Crystal	Symmetry	System	Theory	Remark	Result
OsMn	P-6m2	j: 1.2, double counting: fixed, bands: r2scan, kelvin: 600, wavelength: 5000	r2SCAN+DMFT at 600 K with J = 1.2 eV and a fixed double counting	-	band gap in the paramagnetic state (DMFT optics) 0.0 eV; 5000 nm optical reflectivity within DMFT 89 %; α(5000 nm) from DMFT 42.2 per μm; optical spectral weight ratio SW_DMFT/SW_band (0.5 eV cutoff) 73 %; α_sol (flat metal surface, DMFT) 33 %; T_vis of a 10 nm metal film from DMFT 15 %
olivine magnesium orthogermanate	-	temperature: 300	hybrid DFT (HSE06)	-	largest principal value of the lattice thermal conductivity tensor at room temperature (HSE06, phonon BTE) 8.54 W/(m·K); mean lattice contribution to the thermal conductivity at room temperature with all elements monoisotopic (Boltzmann equation, HSE06) 7.17 W/(m·K); relative weight of the four-phonon channel in the scattering of phonons that carry heat, from HSE06-based Boltzmann transport at room temperature 7.3 %; MFP below which phonons contribute 50% of κ_lat at room temperature (HSE06, BTE) 27.2 nm; aa component of the lattice thermal conductivity tensor at room temperature (phonon Boltzmann equation, DFT-HSE06) 4.48 W/(m·K); κ_ph,b (300 K, HSE06 BTE) 7.96 W/(m·K)
ilmenite-type magnesium metastannate	-	temperature: 300, grain: 20, mass of: Mg, mass: 40.1	Boltzmann equation in r2SCAN, with Mg's mass set to 40.1	-	directionally averaged κ_L at room temperature from the r2SCAN phonon BTE with one element's mass altered 12.98 W/(m·K); largest principal value of the r2SCAN BTE lattice thermal conductivity tensor at room temperature with the mass of one element artificially altered 13.26 W/(m·K); κ_lat along the lowest-conductivity axis (T = 300 K, BTE, r²SCAN, mass of one atomic species changed) 12.40 W/(m·K); lattice thermal conductivity anisotropy κ_max/κ_min at room temperature with one element's mass changed (BTE, r2SCAN) 1.07; κ_lat (avg., isotopically pure, 300 K, r2SCAN-BTE, mass of one element modified) 13.29 W/(m·K); average phonon linewidth-to-frequency ratio at room temperature from the r2SCAN Boltzmann transport equation with the mass of one element modified 1.40 %
NiTlNaF6	P-31c	-	Boltzmann equation in the hybrid HSE06	without scattering by spins	κ_L anisotropy (max/min) at room temperature from the HSE06 phonon BTE 2.27; lattice thermal conductivity along the least conductive direction at room temperature (BTE, HSE06) 0.81 W/(m·K); mean phonon thermal conductivity at room temperature from Boltzmann transport with the HSE06 hybrid functional 1.51 W/(m·K)
RhNbGe	Pnma	-	DFT (r2SCAN)	-	magnetic moment 0.00 Bohr magnetons per atom
Li2BaMgP2O8(01-12)	P-3	-	DFT (r2SCAN)	-	surface energy σ 0.84 J/m²
Zn2MgTe3	Cc	temperature: 300	Boltzmann equation in PBEsol	-	average lattice thermal conductivity at room temperature from the Boltzmann transport equation (PBEsol) 9.98 W/(m·K); lowest directional κ_L at room temperature from the PBEsol phonon Boltzmann transport equation 9.22 W/(m·K); lattice thermal conductivity anisotropy κ_max/κ_min at room temperature (PBEsol, BTE) 1.17; mean relative phonon linewidth at room temperature (BTE, PBEsol) 1.20 %; ratio of off-diagonal to total phonon thermal conductivity at room temperature in a PBEsol BTE calculation 1.00 %
Hg2SiSe4	I-42m	-	r2SCAN+rVV10	-	highest principal lattice thermal conductivity (LTC) at room temperature from an r2SCAN phonon BTE calculation 0.79 W/(m·K)
Sb4O5Br2	P21/c	-	DD-r2SCANH with spin-orbit coupling	-	DD-r2SCANH minimum direct gap minus fundamental gap 0.54 eV
chalcopyrite cadmium tin arsenide	I-42d	-	Boltzmann equation in r2SCAN+rVV10	-	mode-averaged phonon linewidth normalized by frequency at room temperature in r2SCAN with van der Waals corrections 1.3 %
Au5Pd4	I4/mmm	-	DFT (r2SCAN)	-	theoretical VBM–CBM gap 0.00 eV
IrFeO4	Cmmm	temperature: 300, mass of: Ir, mass: 56.0	Boltzmann equation in the hybrid HSE06, with Ir's mass set to 56	without scattering by spins	direction-averaged lattice thermal conductivity κ_lat at room temperature from the HSE06 phonon BTE with one element's atomic mass altered 25.43 W/(m·K); maximum directional κ_lat at room temperature from the phonon BTE with HSE06 force constants and an artificial mass for one element 37.22 W/(m·K); lowest directional κ_L at room temperature from the HSE06 phonon Boltzmann transport equation with one element's mass modified 14.98 W/(m·K); κ_L,max/κ_L,min at room temperature (HSE06 phonon BTE, mass of one element altered) 2.49; mean lattice thermal conductivity κ_l at room temperature from HSE06 Boltzmann transport, with all elements monoisotopic and one assigned a different mass 25.55 W/(m·K); κ_L along a at room temperature (HSE06 BTE, one element's mass changed) 14.98 W/(m·K)
CuGaI4	I-4	-	DFT (r2SCAN)	-	density 4.69 g/cm^3; E_hull (compound itself excluded from the hull) -28 meV/atom; atomization energy per atom 2.44 eV/atom
SnGa4Sb2Se	I-42m	temperature: 600, bands: hse06, doping: 19	Boltzmann transport at a constant relaxation time (r2SCAN's bands fitted to HSE06's, with spin-orbit coupling)	-	CRTA Seebeck coefficient α at n_h = 10¹⁹ cm⁻³ and T = 600 K 332 uV/K; hole conductivity effective mass at 600 K and a carrier concentration of 10¹⁹ cm⁻³ 0.44 mₑ; Fermi surface complexity factor at a hole concentration of 10¹⁹ cm⁻³ and 600 K 1.8; p-type power factor maximised over carrier concentration at 600 K for a 10 fs scattering time 20.8 μW/(cm K²); maximum p-type power factor along the best axis at 600 K (τ = 10 fs) 21.5 μW/(cm K²); thermoelectric power factor (PF) anisotropy ratio, best/worst axis, with hole doping optimised for the best axis (T = 600 K) 1.1
CoFe14Ge	Cmmm	-	DFT (r2SCAN)	-	bulk elastic modulus 174 GPa
ScAl3N4	Amm2	-	an optimally tuned hybrid	-	theoretical VBM–CBM gap 4.59 eV
ReSc6O12	R-3	-	DFT (r2SCAN)	the magnetic order is undecided	magnetic moment 0.05 Bohr magnetons per atom
MgSrCl4	I41/a	-	hybrid DFT (HSE06)	-	theoretical VBM–CBM gap 6.70 eV
scheelite zirconium germanate	-	-	r2SCAN's bands fitted to HSE06's (with spin-orbit coupling)	-	HSE06+SOC band gap of the bands used 5.77 eV
AgPN2	I-42d	-	DFT (r2SCAN)	-	formation energy from the elements -0.17 eV/atom
MgGa2S4	R-3m	temperature: 300, carriers: electrons, doping: 19	r2SCAN's bands with HSE06's correction to the gap (without spin-orbit coupling)	-	theoretical band gap of the band structure used 2.29 eV
yttrium(III) telluride (Y2Te3)	Fddd	temperature: 300	Boltzmann equation in PET-MAD, on a structure that the potential relaxed and DFT didn't	-	ratio of coherences' conductivity κ_C to total lattice thermal conductivity at room temperature (Boltzmann equation, machine-learned force field) 7.61 %; proportion of heat-carrying phonon scattering due to 4-phonon interactions at room temperature (Peierls-Boltzmann equation, machine-learning force field) 5.4 %; phonon mean free path at which the normalized cumulative κ_L reaches 0.5 (BTE with an MLFF, T = 300 K) 50.2 nm; phonon thermal conductivity along a at room temperature from the BTE with MLIP force constants 2.22 W/(m·K); lattice thermal conductivity along the b axis at room temperature from the Boltzmann transport equation with a machine-learning potential 2.35 W/(m·K); phonon thermal conductivity along the c axis at room temperature from the BTE with an ML potential 2.42 W/(m·K)
SbAsTe3	C2/m	temperature: 900, bands: hse06, carriers: holes, doping: 19	AMSET without the carriers' screening of phonons (r2SCAN's bands fitted to HSE06's, with spin-orbit coupling)	-	Fröhlich scattering fraction for holes in the impurity-free crystal at 900 K 83 %; hole POP scattering rate at 900 K (undoped crystal) 103.5 per ps; AMSET-predicted Seebeck coefficient α at n_h = 10¹⁹ cm⁻³ and T = 900 K 58 uV/K
GaHfGe	Cmcm	-	DFT (r2SCAN)	-	modulus of rigidity 76 GPa; Young's modulus E 188 GPa
Al2CO	R-3m	-	AMSET without the carriers' screening of phonons (r2SCAN's bands fitted to HSE06's, with spin-orbit coupling)	-	electron mobility at 600 K (AMSET) 63 cm²/(V s); peak n-type thermoelectric power factor S²σ at 600 K from AMSET 2.9 μW/(cm K²); AMSET thermopower at n = 10¹⁹ cm⁻³ and T = 600 K -199 uV/K; maximum figure of merit zT under electron doping at 600 K using an assumed lattice thermal conductivity 0.16; AMSET electron mobility along the second-best axis at 600 K 51 cm²/(V s); intrinsic electron–polar-phonon scattering rate at 600 K 83.8 per ps
Mn7InN2	P4/mmm	-	DFT (r2SCAN)	-	atomic volume 13.0 Å3/atom
PdSr2O3	Immm	-	hybrid DFT (HSE06)	-	p-type Fermi surface complexity factor calculated with the HSE06 hybrid functional 6.7; smallest principal hole effective mass (HSE06) 0.60 mₑ; minimum same-k energy spacing between the topmost valence band and the next near the valence band maximum in HSE06 0.13 eV; assured valence-band Fermi surface complexity factor N_v*K* from HSE06 4.7; assured DOS mass m_d* for holes from HSE06 4.92 mₑ
Cu2CdGeTe3Se	Cm	-	hybrid DFT (HSE06)	-	theoretical direct band gap 0.71 eV
Nb3GeC	Cmcm	-	DFT (r2SCAN)	-	magnetic moment 0.00 Bohr magnetons per atom
RuMnP	Pnma	-	DFT (r2SCAN)	-	density 7.66 g/cm^3; E_hull (compound itself excluded from the hull) -166 meV/atom; atomization energy per atom 4.98 eV/atom; electronic density of states at the Fermi level N(E_F) 0.06 per eV per atom
α-lithium orthoborate	-	-	a fit to the RPA's screening (on r2SCAN's bands)	-	screening wavenumber 1.40 Å⁻¹
Ta4Ba3O12	Im-3m	-	DFT (r2SCAN)	-	theoretical VBM–CBM gap 0.00 eV